Simulation summary

Crystal & Symmetry & System & Functional & Remark & Result \\
\hline
reaction Ti(CH3NCH2)(N(CH3)2)2(Cp)* → Ti(N(CH3)2)2(Cp)* + CH3NCH2* on Si-terminated C49-TiSi2(021) (axes a < c < b) & - & - & harmonic transition-state theory on rev-vdW-DF2 & this method missed its lab check on barriers & log10 of the forward rate constant in s⁻¹ (200 °C) 1.7; log10 of the forward rate constant in s⁻¹ (300 °C) 3.6; log10 of the forward rate constant in s⁻¹ (400 °C) 4.9; log10 of the backward rate constant in s⁻¹ (300 °C, per site at unit coverages) -3.6 \\
gaseous LaCl3(NCMe) & - & name: (acetonitrile)trichlorolanthanum & ωB97M-V//ωB97X-D3(BJ) & - & root-mean-square radius of the extra electron's orbital in the relaxed anion 1.9 Å \\
corundum-type gallium oxide & - & substitutional Zn on the Ga site ($\mathrm{Zn_{Ga}}$), 1E20 defects/cc, defect charge -1, free-carrier scattering off & HSE06 (partly with r²SCAN force constants) + T-matrix and Boltzmann transport & the same calculation in r2SCAN missed its lab check on dopants that give free carriers; the defect's scattering is probably a little low & mean phonon-defect scattering rate from the force-constant change alone (1.5 THz) 0.15 ns⁻¹; mean phonon-defect scattering rate from the force-constant change alone (2 THz) 0.53 ns⁻¹; mean phonon-defect scattering rate from the force-constant change alone (3 THz) 5.8 ns⁻¹; mean phonon-defect scattering rate from the force-constant change alone (4 THz) 27 ns⁻¹; mean phonon-defect scattering rate from the force-constant change alone (6 THz) 31 ns⁻¹; mean phonon-defect scattering rate from the force-constant change alone (8 THz) 60 ns⁻¹ \\
Al(CH$_3$)I* ⟶ Al(CH$_3$)* + I* at the Al-terminated (110) facet of γ-phase TiAl & - & - & RPBE//rev-vdW-DF2 & - & activation barrier from the adsorbed reactant 0.03 eV \\
amorphous ternary oxide containing indium and zinc in a mole ratio of 1 to 3 & - & Zn atom (neighbours O at 1.87, 1.95 and 2.02 Å; H at 1.64 Å; nearest metal Zn at 2.75 Å; 1.64 Å from the defect) at an O vacancy holding one H (charge +1; as H on metal; the missing O was bonded to 4 Zn; nearest metals Zn at 1.7 Å, Zn at 2.0 Å, Zn at 2.4 Å, Zn at 2.6 Å and Zn at 3.4 Å) & HSE06 ΔSCF on r²SCAN geometries & not checked against measurements; a learned potential made the glass; includes a lasting rearrangement of the glass; without the cell's charged background, about 0.2 eV higher per unit of positive charge & core-level Zn 2p binding-energy shift (relative to its element's mean in the defect-free film) 0.08 eV \\
(0001) surface of β-Si$_3$N$_4$ bearing 6.0 chlorine atoms and 6.0 NH groups per square nanometer & - & aniline adsorbed, 1.50 nm² supercell & optB88-vdW//r²SCAN+rVV10 & not checked against measurements & molecular adsorption energy (negative if bound) -0.51 eV \\
gas-phase reaction CaEt2 → CaHEt + C2H4 & - & - & PBE0-D3(BJ) & not checked against measurements; the saddle lies below the separated products & activation enthalpy at 298 K (one step) 75.1 kJ/mol; activation entropy at 298 K and 1 bar (one step) -2 J/(mol K) \\
InGaZnO$_4$ (IGZO) & P2/m, no. 10 & substitutional Fe on the Ga site ($\mathrm{Fe_{Ga}}$), Ga and Zn ordered in rows, charge +1, spin 2, about Cs symmetry, nucleus: O with 1 Fe at 1.83 Å and 2 Zn at 2.00 Å, 1.83 Å from the atom with the most spin & PBEsol on HSE06 geometries & - & isotropic ¹⁷O hyperfine coupling a -10.6 MHz; axial ¹⁷O hyperfine coupling b (A∥ = a + 2b) 0.82 MHz; net spin on the atom (in its Voronoi cell) 0.218 electrons \\
organosilicate glass (SiCOH) with CH2 as a quarter of its bridges (modelled as Si32C16O48H32) & - & one CO2 molecule, at one cell's lowest site, centred 2.76 Å from the nearest atom of the undisturbed glass, closest contact O to H 2.62 Å & rev-vdW-DF2 on r²SCAN+rVV10 geometries & not checked against measurements; the glass is a bond-switching model & solution energy (from the free gas, negative if bound) -0.39 eV \\
a-Al$_2$O$_3$ (7.2 OH/nm²) & - & reaction O-H* + Mo(PhEt)2 → O-Mo(PhEt)(PhEt·H)* (Mo(PhEt)2 = bis(ethylbenzene)molybdenum) at a full inhibitor layer of butylphosphonic acid (bound by BuPO3H2 + OH* → PC4H10O3* + H2O; 5.4 per nm²), 10 Pa gas pressure, 1.11 nm² cell & transition-state theory on optB88-vdW//r²SCAN+rVV10 & not checked against measurements; a surface atom is drawn up, over an unknown barrier; crowded by its periodic images; from a constrained structure, not a true saddle; one patch of a glass that a learned potential made; the final products' energy is unknown; the reference layer relaxed to a lower form; the slab has a lower form; with estimated vibrations & log10 of the net rate per site in s⁻¹, ignoring competing reactions (150 °C) -189.6; log10 of the net rate per site in s⁻¹, ignoring competing reactions (250 °C) -153.8; log10 of the net rate per site in s⁻¹, ignoring competing reactions (350 °C) -129.5 \\
the aqueous equilibrium [In(HO2)(H2O)5]²⁺ + HO2⁻ ⇌ [In(HO2)2(H2O)5]⁺ & - & ligand, in any protonation state: peroxide & LC-ωPBE-D3(BJ)/SMD//B3LYP-D4 with no outer waters & the same calculation in ωB97M-V/SMD missed its lab check; the method's mean absolute error on like measurements is 8.8 log units & log10 of the binding constant at 25 °C 10.3 \\
clean, atomically smooth (100) surface of body-centered cubic tungsten & - & (1×1) surface cell & r²SCAN + Boltzmann transport & this method missed its lab check; the bare face reconstructs in a wider cell & diffuseness 1 - p of electron scattering (share of drift momentum lost, 0 if specular) 0.671; added resistivity times thickness per surface of a thick film 13.04 μΩ cm nm; diffuseness 1 - p of electron scattering (share of drift momentum lost, 0 if specular) (before relaxation) 0.597; added resistivity times thickness per surface of a thick film (if it were fully diffuse) 19.45 μΩ cm nm \\